Simulation summary

Task: estimate the DFT-LDA result for 2D NbOI2 (monolayer, NbOI2 prototype) (+2% uniaxial strain along the halogen-bridged direction with the perpendicular axis clamped, polar-start relaxation) (remark: not checked against measurements; it has no polar well).
Answer: repeat distance along the metal-oxygen chains 3.834 Å, lattice parameter along the halide-bridged direction 7.550 Å, out-of-plane distance Δz between the two surface atomic planes 4.50 Å, metal pairing distortion, long minus short metal–metal distance across the halide bridges 1.263 Å, 2-dimensional stress along the metal–oxygen chain axis, positive when tensile 0.03 N/m and 2D stress σ along the halide-bridged axis, positive for tension 1.33 N/m

Task: estimate the DFT-LDA result for single-layer NbOCl2 with the NbOI2-type structure (with -2% biaxial strain applied, after relaxing an initially polar structure) (remark: not checked against measurements; it has no polar well).
Answer: repeat distance along the metal-oxygen chains 3.745 Å, lattice parameter along the halide-bridged direction 6.459 Å, out-of-plane distance Δz between the two surface atomic planes 3.87 Å, metal pairing distortion, long minus short metal–metal distance across the halide bridges 0.711 Å, 2-dimensional stress along the metal–oxygen chain axis, positive when tensile -3.82 N/m and 2D stress σ along the halide-bridged axis, positive for tension -1.35 N/m